Crystal & Symmetry & System & Theory & Result & experiment \\
\hline
ordered TlCl0.5Br0.5 & P4/mmm & - & PBEsol & cell parameter a 4.557 Å; unit-cell edge length c 6.457 Å; calculated density 6.490 g/cm3; average nearest-neighbor distance 3.223 Å & - \\
zirconium hafnium oxide Zr2HfO6 & P-3m1 & at 7.5 GPa & PBE & cell parameter a 3.578 Å; unit-cell edge length c 8.765 Å; calculated density 7.809 g/cm3; average nearest-neighbor distance 2.188 Å; shortest O nearest-neighbour distance 2.181 Å; d_max from O to its first coordination shell 2.197 Å & - \\
YScInN3 & C2/m & at 4 GPa & r2SCAN & cell parameter a 10.36 Å; b-axis lattice constant 4.689 Å; unit-cell edge length c 6.636 Å; calculated density 6.318 g/cm3; average nearest-neighbor distance 2.280 Å; shortest Sc nearest-neighbour distance 2.234 Å & - \\
ordered Ge0.5Si2.5N4 & Pm & -0.75% [001] uniaxial strain & PBE & cell parameter a 7.722 Å; b-axis lattice constant 2.958 Å; unit-cell edge length c 7.683 Å; calculated density 3.535 g/cm3; average nearest-neighbor distance 1.747 Å; shortest Ge nearest-neighbour distance 1.809 Å & - \\
hexagonal cadmium telluride & - & - & PBEsol & cell parameter a 4.585 Å; unit-cell edge length c 7.521 Å; calculated density 5.822 g/cm3; average nearest-neighbor distance 2.811 Å & a = 4.6, c = 7.5 Å (wurtzite), density = 5.9 g/cm³ (wurtzite, 300 K) \\
cubic lead titanate & Pm-3m & at 7.5 GPa & PBEsol & cell parameter a 3.871 Å; calculated density 8.675 g/cm3; average nearest-neighbor distance 2.096 Å; shortest O nearest-neighbour distance 1.936 Å; d_max from O to its first coordination shell 1.936 Å; relative change in volume ΔV/V_0 -3.550 % & PbTiO3 (P4mm) at ambient pressure: density = 7.9 g/cm³ (single crystal); PbTiO3 (cubic, Pm-3m) at ambient pressure: a = 3.97 Å \\
C3 Si2 Ta1 & P3m1 & - & r2SCAN & cell parameter a 3.172 Å; unit-cell edge length c 16.00 Å; calculated density 6.507 g/cm3; average nearest-neighbor distance 1.937 Å; shortest Ta nearest-neighbour distance 2.028 Å; d_max from Ta to its first coordination shell 2.156 Å & - \\
tantalum nickel arsenide TaNiAs & Pnma & - & PBE & cell parameter a 6.331 Å; b-axis lattice constant 3.696 Å; unit-cell edge length c 7.347 Å & - \\
barium titanium ruthenium oxide Ba2TiRuO6 & P4/mmm & -1% biaxial strain parallel to (001) & PBEsol & cell parameter a 3.923 Å; unit-cell edge length c 8.045 Å; calculated density 6.967 g/cm3; average nearest-neighbor distance 2.129 Å; shortest Ru nearest-neighbour distance 1.962 Å; d_max from Ru to its first coordination shell 2.038 Å & - \\
As1 Ga3 Sb2 & Imm2 & - & PBE & cell parameter a 4.292 Å; b-axis lattice constant 12.86 Å; unit-cell edge length c 6.048 Å; calculated density 5.252 g/cm3; average nearest-neighbor distance 2.562 Å; shortest Ga nearest-neighbour distance 2.495 Å & - \\
spinel zinc thioaluminate & - & - & PBE & cell parameter a 10.09 Å; calculated density 3.201 g/cm3; average nearest-neighbor distance 2.375 Å; shortest Al nearest-neighbour distance 2.430 Å; d_max from Al to its first coordination shell 2.430 Å & a = 9.988 Å (α, spinel), density = 3.306 g/cm³ (spinel, X-ray density) \\
Ru2CoNiAl4 intermetallic & R-3m & - & PBEsol & cell parameter a 4.126 Å; unit-cell edge length c 20.19 Å; calculated density 7.158 g/cm3; average nearest-neighbor distance 2.509 Å & - \\
Ru & Fm-3m & - & PBE & cell parameter a 3.809 Å; calculated density 12.14 g/cm3; average nearest-neighbor distance 2.694 Å & Ru (hcp, P63/mmc): density = 12.36 g/cm³ (293 K, X-ray diffraction) \\
barium iron niobate & Amm2 & ferromagnetically ordered & PBE & cell parameter a 8.424 Å; b-axis lattice constant 5.708 Å; unit-cell edge length c 5.712 Å; calculated density 6.280 g/cm3; average nearest-neighbor distance 2.142 Å & - \\
thallium nickel vanadium oxide Tl2NiVO4 & Imma & - & PBE+U & cell parameter a 6.501 Å; b-axis lattice constant 7.065 Å; unit-cell edge length c 9.580 Å & - \\
Cu1 Ga1 S1 Te1 & I2_12_12_1 & - & PBE & cell parameter a 5.708 Å; b-axis lattice constant 5.765 Å; unit-cell edge length c 11.43 Å; calculated density 5.175 g/cm3; average nearest-neighbor distance 2.420 Å; shortest Te nearest-neighbour distance 2.596 Å & - \\
Mo1 S1 Se3 V1 & P3m1 & - & PBE+D3(BJ) & cell parameter a 3.249 Å; unit-cell edge length c 12.32 Å; calculated density 6.131 g/cm3; average nearest-neighbor distance 2.457 Å; shortest V nearest-neighbour distance 2.343 Å; d_max from V to its first coordination shell 2.496 Å & - \\
CuIn2Sn2 intermetallic & C2/c & -4.5% [010] uniaxial strain & PBEsol & cell parameter a 6.362 Å; b-axis lattice constant 11.27 Å; unit-cell edge length c 6.297 Å; calculated density 7.819 g/cm3; average nearest-neighbor distance 2.704 Å; shortest Sn nearest-neighbour distance 2.676 Å & - \\
B2 Ga2 N3 P1 & Pmm2 & at 2 GPa & rev-vdW-DF2 & cell parameter a 3.018 Å; b-axis lattice constant 6.174 Å; unit-cell edge length c 5.368 Å; calculated density 3.886 g/cm3; average nearest-neighbor distance 1.607 Å; average Ga-site bond length (first coordination sphere) 1.870 Å & - \\
C1 Mo2 N1 Ti2 & Cmmm & - & PBEsol & cell parameter a 6.959 Å; b-axis lattice constant 6.987 Å; unit-cell edge length c 3.019 Å; calculated density 7.097 g/cm3; average nearest-neighbor distance 2.059 Å & - \\
ordered NbWS3.5Se0.5 & P3m1 & -3% [1-100] uniaxial strain & PBE+D3(BJ) & cell parameter a 3.171 Å; unit-cell edge length c 24.26 Å; calculated density 6.606 g/cm3; average nearest-neighbor distance 2.423 Å; shortest Se nearest-neighbour distance 2.556 Å; d_max from Se to its first coordination shell 2.575 Å & - \\
ordered SnS0.75Se1.25 & Cm & +1% biaxial strain parallel to (100) & PBE+D3(BJ) & cell parameter a 24.43 Å; b-axis lattice constant 3.817 Å; unit-cell edge length c 6.598 Å; calculated density 5.406 g/cm3; average nearest-neighbor distance 2.657 Å; shortest Sn nearest-neighbour distance 2.601 Å & - \\
PbFCl-type samarium oxychloride & - & -0.8% biaxial strain parallel to (110) & PBEsol & cell parameter a 3.913 Å; unit-cell edge length c 6.654 Å; calculated density 6.580 g/cm3; average nearest-neighbor distance 2.526 Å; shortest Sm nearest-neighbour distance 2.279 Å; d_max from Sm to its first coordination shell 2.279 Å & unstrained SmOCl (PbFCl type, P4/nmm): a = 3.982, c = 6.721 Å \\
indium aluminum arsenide In2AlAs3 & P3m1 & -1% [1-100] uniaxial strain & PBEsol & cell parameter a 4.176 Å; unit-cell edge length c 10.31 Å; calculated density 5.096 g/cm3; average nearest-neighbor distance 2.534 Å; shortest In nearest-neighbour distance 2.594 Å; d_max from In to its first coordination shell 2.637 Å & - \\